Computed values

Q: What does DFT (PBEsol) give for TiN (112) [Fm-3m, #225] (unreconstructed, vicinal to N-ended (111), second lowest-energy edge termination in PBEsol at midway chemical potentials, whose least coordinated atom is Ti with 3 neighbours, with 1.3 fewer N atoms per period than the crystal and its terraces would have) (remark: not checked against measurements)?
A: The work function φ is 3.90 eV.
When TiN (Fm-3m) is measured, the work function is 3.74 eV.

Q: What does LAK with a full core hole on r2SCAN geometries give for an O atom (neighbours Ga at 1.81 Å (which has 4 O), Zn at 1.99 Å (4 O), In at 2.06 Å (4 O); 1.8 Å from the defect) at an O vacancy (charge +2; the missing O was bonded to 3 In and 1 Ga; nearest metals Ga at 2.1 Å, In at 2.4 Å, In at 2.4 Å, In at 2.6 Å and In at 3.1 Å) in low-density non-crystalline InGaZnO4 (mass density 5.53 g/cm³) (1 eV broadening, energy scale calibrated to ZnO's measured peak) (remark: such values missed their lab check; a learned potential made the glass)?
A: The O K-edge onset energy (σ = 0.25 Mb) is 531.78 eV, the absorption-weighted mean photon energy ⟨E⟩ at the O K edge from 528 to 548 eV is 538.46 eV, the X-ray absorption peak energy E_p (O K edge, 1st of 2 peaks) is 535.6 eV and the E_peak (O K-edge XAS, 2nd of 2 peaks) is 543.3 eV.

Q: What does PBEsol ΔSCF on r2SCAN+rVV10 geometries give for an O atom (bonded to C and Si, and to Ru of the surface) of intact adsorbed SiMe3(OMe) on bare Ru(0001) surface (coverage 0.99 per nm²) (remark: its lab check passed, but had no case like this)?
A: The Fermi-referenced O 1s XPS binding energy calibrated to a single measured peak is 532.53 eV.

Task: estimate the optB88-vdW//r2SCAN+rVV10 result for a full inhibitor layer of CF3COOH (bound by CF3COOH + OH* → C2O2F3* + H2O) on amorphous SiO2 film surface with an areal OH density of 4.1/nm² (1.45 nm² cell, 3.4 molecules per nm²) (remark: r2SCAN+rVV10 missed its lab check on layers' densities and losses; one patch of a glass that a learned potential made; the slab has a lower form).
Answer: mean ΔE_rxn per molecule 0.04 eV and ΔE_r of re-attaching the weakest-held molecule 0.16 eV

Task: estimate the r2SCAN meta-GGA result for HfO2 [P2_1/c, #14] (baddeleyite structure, axes a < b < c, β = 100°, in tension along [010], other stresses relaxed).
Answer: lateral strain ε_lat normal to the plane containing the load axis and [100] at 10.9% longitudinal tensile strain -2.5 %, lateral strain ε_lat normal to the plane containing the load axis and [100] at 11.2% longitudinal tensile strain -2.4 % and lateral strain ε_lat normal to the plane containing the load axis and [100] at 11.6% longitudinal tensile strain -2.2 %

Q: What does r2SCAN+rVV10 give for single Sb atom on free-standing monolayer 1H-WSe2 with a V_WSe6 vacancy complex (one W and its six Se neighbours missing) (where it lands, in a periodic sheet of 74 atoms)?
A: The HOMO level, with the atom-side vacuum level as zero is -5.33 eV and the LUMO energy referenced to vacuum at the atom-bearing face is -5.09 eV.

Q: What does r2SCAN meta-GGA give for an O atom (bonded to 2 In and 1 Ga; 2.73 Å from the defect) at an O vacancy holding one H (charge -1; as H on metal; the missing O was bonded to 2 In and 2 Ga; nearest metals Ga at 2.0 Å, In at 2.2 Å, In at 2.4 Å, Ga at 2.5 Å and Ga at 3.3 Å) in amorphous In-Ga oxide (In:Ga = 3:1) (remark: not checked against measurements; a learned potential made the glass; it may ionize in a larger cell; metals trap two of the electrons, and in HSE06 such forms are almost never as stable as charge +1; includes a lasting rearrangement of the glass; without the cell's charged background, about 0.2 eV higher per unit of positive charge; with the core hole its sign may differ)?
A: The O 1s binding energy shift without final-state effects, relative to the O average in the defect-free film is -0.30 eV and the initial-state O 1s core-level binding energy shift relative to the same atom in the defect-free structure is 0.27 eV.

Task: estimate the r2SCAN meta-GGA result for the Sb–C complex (Sb_{Si}–C_{i}) in Si (charge +1) (remark: such values missed their lab check; one k-point can split like atoms by about 0.3 eV; the frozen core may make Si's shifts 10 to 20% too large).
Answer: Si 2p initial-state CLS (binding-energy scale, perfect-crystal reference) of one atom at a distance of 1.2 Å from the defect centre 0.67 eV, Si 2p initial-state CLS (binding-energy scale, perfect-crystal reference) of one atom at a distance of 2.1 Å from the defect centre 0.81 eV, initial-state Si 2p core-level shift (CLS) in binding energy vs. pristine bulk, mean over 2 atoms 3.0 Å from the defect centre 0.12 eV, initial-state Si 2p core-level shift (CLS) in binding energy vs. pristine bulk, mean over 2 atoms 3.5 Å from the defect centre 0.23 eV, initial-state Si 2p core-level shift (CLS) in binding energy vs. pristine bulk, mean over 2 atoms 3.6 Å from the defect centre 0.62 eV and Si 2p initial-state CLS (binding-energy scale, perfect-crystal reference) of one atom at a distance of 3.7 Å from the defect centre 0.31 eV

Task: estimate the ωB97M-V/SMD//B3LYP-D4 result for the second transition state in the aqueous cleavage of the Si-O bond of Si(OH)2F-OSiH3 (a cluster model of SiO2) by two HF (3 further explicit waters, etchant at 1 mol/L, its parts already together, associative path; at this point: 2 H transfers).
Answer: Wiberg index of the scissile Si–O bond to the leaving group 0.69, intrinsic atomic orbital partial charge on the central silicon atom 1.97 e and IAO charge on the leaving O -1.02 e

Task: estimate the r2SCAN+rVV10//rev-vdW-DF2 result for the reaction CCO* → CO* + C* on Mo(321) (remark: the same calculation in rev-vdW-DF2 missed its lab check).
Answer: energy barrier for the surface reaction from the adsorbed initial state 0.98 eV

Task: estimate the ωB97M-V/C-PCM//B3LYP-D4 result for the attack of OH⁻, accompanied by N(CH3)4⁺, that cleaves the Si–O bond of SiF3-OSi(OH)3 (a molecular model of SiO2) in water (3 further explicit waters, etchant at 1 mol/L, its parts already together, associative path) (remark: this method missed its lab check).
Answer: Gibbs free energy of the reactant complex relative to the separated reactants at 25 °C -42.6 kJ/mol, G(TS1) − G(separated reactants) for Si–O bond formation with H transfer at 25 °C -36.4 kJ/mol, free energy of intermediate 1 (adduct) at 25 °C with respect to the separated reactants -105.7 kJ/mol, ΔG‡(TS2) with respect to the separated reactants for Si–O bond formation at 25 °C -65.6 kJ/mol, relative Gibbs energy of the adduct INT2 (25 °C, separated reactants as zero) -75.0 kJ/mol and Gibbs free energy change at 25 °C from the separated reactants to the third transition state (3 H transfers) -27.3 kJ/mol

Task: estimate the rev-vdW-DF2//r2SCAN+rVV10 result for the reaction [C8H17S]* + MoCl5 → Cl* + [C8H17S]MoCl4 at a full inhibitor layer of 1-octanethiol (bound by OctSH + OH* → C8H17S* + H2O; 4.5 per nm²), less one molecule per cell, on amorphous Al2O3 with 7.2 OH per nm² (1.11 nm² cell) (remark: not checked against measurements; in the adsorbed product the ligand only bridges to the surface; one patch of a glass that a learned potential made; the slab has a lower form).
Answer: reaction energy before product desorption, relative to the separated reactants -1.31 eV